First-principles data

Fe5Co2PdNi2 (P4/mmm), at 6 GPa
functional: LDA (VWN)
calculated bandgap: 0.00 eV

Ga4TeSe2S (P3m1)
functional: PBE+D3(BJ)
enthalpy of formation: -0.50 eV/atom

CdHg4S5 (R3m)
functional: SevenNet-0 (machine-learned potential)
lowest ω_opt(Γ) (< 0 if imaginary): 13.20 cm^-1

A-type Y2O3 (P-3m1)
functional: HSE06@PBE
calculated minimum direct band gap: 6.190 eV
expt.: Y2O3 (Ia-3): band gap 5.6 eV (approximate)

CdSnO3 (C2/m), +1.2% uniaxial strain along [010]
functional: DFT-r2SCAN
electron effective mass: 0.21 mₑ

GaN (P63/mmc)
functional: MS2
remark: doubtful
hole effective mass mh* harmonically averaged over directions: 1.664 mₑ
expt.: GaN (hexagonal, P63mc): hole mass 0.8 m_e (300 K)

TaMo2WTe8 (Pm)
functional: rev-vdW-DF2
electronic density of states near the Fermi level (within about 0.4 eV): 0.380 states/eV per atom

CoAg2 (Fm-3m)
functional: optB86b-vdW
remark: doubtful: the average over energy may be far from the value at the Fermi level itself, and can even change the other way
electronic density of states near the Fermi level (within about 0.2 eV): 1.640 states/eV per atom

Ge3SiO8 (C2/m), +0.75% uniaxial strain along [100]
functional: HSE06@PBE
calculated minimum direct band gap: 4.129 eV

NiFeB2 (Amm2), -0.75% uniaxial strain along [100]
functional: DFT-PBE
a-axis lattice constant: 2.973 Å
unit-cell parameter b: 2.923 Å
unit-cell parameter c: 7.361 Å
density: 7.069 g/cm^3
average nearest-neighbour interatomic distance: 1.961 Å
shortest Fe nearest-neighbour distance: 2.119 Å

SnGe2SiO8 (Cmmm)
functional: DFT-PBEsol
electron effective mass: 0.25 mₑ

HfZrO4 (P-4m2), +1% biaxial strain in the (110) plane
functional: GW (G0W0 from PBE)
calculated minimum direct band gap: 5.846 eV